Simulation summary

Formula  Space group  System  Method  Remark  Average DOS within approximately ±0.4 eV of the Fermi level [states/eV per atom]
Al₅Ni₂PtCo₂  P4mm  neutral platinum antisite on the aluminum site (Pt_Al) (next to 5 Al, 4 Ni and 4 Pt), cell size N_atoms = 40  DFT-PBEsol  -  0.490
Nb₂Ta₅Ti  I4/mmm  neutral niobium antisite on the tantalum site (Nb_Ta) (next to 8 Ta), cell size N_atoms = 32  DFT-r2SCAN  -  1.350
Sn2S3Te  P3m1  neutral Te vacancy, 24-atom cell  DFT (LDA)  -  0.306
Ga₄AuRh₃La₂  P4̄m2  -  r2SCAN+SOC  -  0.705
SnNiPdTi  F4̄3m  neutral nickel antisite on the palladium site (Ni_Pd), cell size N_atoms = 32  MS2  -  0.597
AlInNi₂Pd₂Ti₂  P4̄m2  silver dopant on a palladium site (Ag_Pd), 1/8 substitution  SG4  -  0.755
RhCuRu₄Ti₆  I4/mmm  -  optB88-vdW  -  0.636
Sc2PBi  R-3m  neutral P vacancy, 28-atom cell  DFT-HSE06  -  0.284
Rh₂MnTi₃  P4/mmm  -  HSE12s  -  0.523
AlTa₄Si  P4/mcc  neutral tantalum monovacancy (V_Ta), cell size N_atoms = 24  DFT-PBEsol  -  0.584
Ga₇Ir₂Sc  Fmmm  aluminum dopant on a gallium site (Al_Ga) (4-fold site), 1/21 substitution  DFT-r2SCAN  -  0.400
Ni₃CoGe₂Si₂  Amm2  neutral silicon monovacancy (V_Si) (10-fold site), cell size N_atoms = 32  DFT-PBEsol  -  0.471
Pd₅Ti₃  P4/mmm  -  r2SCAN+rVV10+SOC  -  0.696
Zn₃Zr  P6₃/mmc  neutral zirconium monovacancy (V_Zr), cell size N_atoms = 24  mBEEF  -  0.417
Al₄AgPd₃Y₂  C222  platinum dopant on a palladium site (Pt_Pd) (4-fold site), 1/9 substitution  DFT-HSE06  -  0.494
GaAl3N2Sb2  Cmm2  Se substituting for Sb, 1 in 8  MS-B86bl  -  0.217
Y2AuAg3  P4mm  Sr substituting for Y (next to 6 Ag and 4 Au), 1 in 8  AM05  -  0.392
Ga₂ZnCu₉  P4/mmm  neutral copper monovacancy (V_Cu) (site 2 of 4), cell size N_atoms = 48  DFT-HSE06  -  0.226
cabriite (SnCuPd₂)  -  neutral hydrogen interstitial (Hᵢ), cell size N_atoms = 32  r2SCAN+rVV10  -  0.423
TaMo3Se8  Pmm2  Cl substituting for Se (site 3 of 4), 1 in 16  GFN1-xTB (tight binding)  doubtful: the cells may differ in a second way, such as a distortion that only some of them made, so their differences needn't come from the stated change  0.314
Au7Ag3  P-1  neutral Au vacancy (site 2 of 4), 30-atom cell  DFT-HSE06  doubtful  0.217
Mo₁₅Nb  Pm3̄m  neutral boron interstitial (Bᵢ), cell size N_atoms = 32  r2SCAN+D3(BJ)-ATM  -  0.594
La5AuSn2  Pbam  -  WC  -  1.049
Pd₈PtSr₃  C2/m  neutral native strontium interstitial (Srᵢ), cell size N_atoms = 36  vdW-DF2  -  0.577